Calculated properties

1. orthorhombic titanium disilicide in Fddd, C54 structure, axes b < a < c, in hydrostatic tension: r²SCAN (remark: past the first instability in r2SCAN) volumetric strain at 9% mean normal strain 29.4 %
2. monoclinic IGZO in P2/m, Zn_Ga–V_Ga pair, ordered cations, spin moment of 2 μB in the 0 charge state and 1 μB in the -1 charge state: HSE (remark: the carrier changes its orbital on the way; one vibration describes it poorly; from an extrapolated curve; such barriers missed their lab check, and real ones can be far lower) classical hole capture barrier at charge -1 from the configuration coordinate diagram 0.01 eV
3. fluorinated monoclinic HfO2(001), with 7.6 bridging F per nm², C atom (bonded to 2 H, C and S) of intact adsorbed EtSH, coverage 0.95 per nm²: HSE06 ΔSCF on r2SCAN+rVV10 geometries (remark: its lab check passed, but had no case like this; one of several forms of this termination; the surface is metastable, as it has a lower form) C 1s binding energy (referenced to the vacuum level of the adsorbate-free surface, calibrated to one measured line) 291.27 eV
4. gaseous RuF4, name: ruthenium tetrafluoride: binary-encounter-Bethe (BEB) theory on G0W0 levels//ωB97X-D3(BJ) (remark: not checked against measurements) total ionisation cross section σ_ion for 200 eV electrons 8.56 Å², total ionisation cross section σ_ion for 500 eV electrons 5.69 Å², total ionisation cross section σ_ion for 1000 eV electrons 3.63 Å²